First-principles data

Task: estimate the r2SCAN on HSE06 geometries result for the In$_\text{Ga}$–V$_\text{Ga}$ complex in alpha-gallium nitride (charge 0, spin 3/2, about Cs symmetry, nucleus: N with 3 Ga at 1.92 to 1.93 Å, 3.61 Å from the atom with the most spin, mean of 2 alike).
Answer: e²Qq/h (¹⁴N) 3.42 MHz and integrated spin magnetization in the atom's Voronoi volume 0.754 electrons

Task: estimate the ωB97M-V//ωB97X-D3(BJ) result for the gas-phase dissociation MnCp(CO)2(OH2)⁺ → Mn(CO)2(OH2) + Cp⁺ (remark: not checked against measurements; the double hybrid and the other functionals disagree; spin-contaminated).
Answer: dissociation energy D_0 6.02 eV

Q: What does r2SCAN ΔSCF on r2SCAN+rVV10 geometries give for a C atom (bonded to 3 C) of intact adsorbed Pt(MeCp)Me3 on bare GaAs (110) substrate (coverage 0.74 per nm²) (remark: not checked against measurements; partly dissociated, with a bond stretched by over 18%)?
A: The core-level C 1s binding-energy shift (relative to C bonded to 3 C and Pt in gaseous Pt(MeCp)Me3) is -1.30 eV, the initial-state part of the C 1s shift (relative to C bonded to 3 C and Pt in gaseous Pt(MeCp)Me3) is 0.34 eV and the final-state (screening) part of the C 1s shift (relative to C bonded to 3 C and Pt in gaseous Pt(MeCp)Me3) is -1.64 eV.

Q: What does r2SCAN on PBEsol geometries give for Mg randomly substituted for Rh in rhodium in Fm$\bar{3}$m (2.9 per 100 lattice sites)?
A: The approximate relative contribution of rhodium to the PDOS at E$_{F}$ is 100 % and the approximate relative contribution of magnesium to the PDOS at E$_{F}$ is 0.0 %.